GaN(0001)–Al₂O₃ interface structure, N atom (bonded to 3 Ga at 1.84 to 1.87 Å; 2.0 Å from the defect's centre; 4.2 Å into the GaN from the interface at the Ga face (0001) of GaN) at a Ga vacancy (charge +2; spin moment 1 μB; 3.4 Å into the GaN from the interface at the Ga face (0001) of GaN) in a stack
functional: HSE
remark: one small model of the interface; the glass has partly ordered; includes a wider rearrangement of the stack; atoms move off their sites
IAO partial charge on N in the ground state: -0.91 e

Al₀.₂₅Ga₀.₇₅N capped with Si₃N₄ on its polar surfaces, N atom (bonded to 3 Si at 1.64 to 1.70 Å; 4.6 Å from the defect's centre; 3.7 Å into the amorphous Si3N4 from the interface at the N face (000-1) of Al0.25Ga0.75N) at an N vacancy (charge +1; 0.8 Å into the Al0.25Ga0.75N from the interface at the N face (000-1) of Al0.25Ga0.75N) in a stack
functional: HSE
remark: one small model of the interface
IAO partial charge on N in the ground state: -1.17 e

SiO₂/Si₃N₄ interface, N atom (bonded to 1 H at 1.01 Å and 2 Si at 1.70 Å; 3.1 Å from the defect's centre; 4.2 Å into the amorphous Si3N4 from the interface) at a Si dangling bond (backed by three N) with added Br (charge 0; 2.6 Å into the amorphous Si3N4 from the interface) in a stack
functional: HSE
remark: one small model of the interface
IAO partial charge on N in the ground state: -1.06 e

Si(001)–Si₄O₅N₂ interface, N atom (bonded to 3 Si at 1.71 to 1.73 Å; 3.4 Å from the defect's centre; 1.9 Å into the amorphous Si4O5N2 from the interface) at an N dangling bond (backed by two Si) with added F (charge 0; 5.0 Å into the amorphous Si4O5N2 from the interface) in a stack
functional: HSE
remark: one small model of the interface
IAO partial charge on N in the ground state: -1.16 e